{"compound": "Cu_Ni substitutional defect at the (110) twin boundary of MnP-type NiSi", "system": "1.47 solute atoms per nm²", "method": "r2SCAN", "remark": "not checked against measurements", "segregation energy relative to the equivalent site in bulk NiSi (negative if bound), most stable site [eV]": -0.27}